AlB<sub>2</sub>GaN<sub>4</sub> in P3m1, no. 156, (11-20) facet, 7.2 Å thin film / LDA / ionization energy 5.35 eV
Al<sub>5</sub>As<sub>3</sub>P<sub>2</sub> in R3m, no. 160, (11-20) facet, 7.9 Å thin film / HSE06 / ionization energy 5.96 eV
tin silicide (Sn<sub>3</sub>Si) in P3m1, no. 156, (11-20) facet, slab thickness 8.8 Å, H-passivated / PBE+D3(BJ) / ionization energy 4.67 eV
wurtzite aluminum arsenide in P6<sub>3</sub>mc, no. 186, (11-20) facet, 8.1 Å thin film / PBEsol / ionization energy 5.54 eV; vs expt.: AlAs (F-43m): ionisation energy = 6 eV
PbSSnTe in R3m, no. 160, (11-20) facet, 8.6 Å thin film / r2SCAN+rVV10 / ionization energy 4.66 eV
TeI, Cl substituting for I (2-fold site) in a sheet, 1 in 16 / HSE03 / ionization energy 5.89 eV
TeSe in C2, (100) surface, 11.0 Å film / PBE / ionization energy 5.40 eV
Re1 S3 Te1 V1 in Pmn2_1, No. 31, nanosheet, 1-layer-thick film / PBE+D3(BJ) (remark: doubtful) / ionization energy 4.64 eV